Simulation summary

formula	space group	method	powder-averaged static d [pm/V]	largest static d for like polarisations [pm/V]
Zr3TiGe2O12	C2	r2SCAN, static, by perturbation theory	2.48	3.58
GaPO4 (gallium phosphate)	I-4	r2SCAN, static, by perturbation theory	1.08	1.47
Ga4GeS4	Cc	r2SCAN, static, by perturbation theory	16.19	29.71
Cs2Sn2O3	R3m	r2SCAN, static, by perturbation theory	6.95	8.96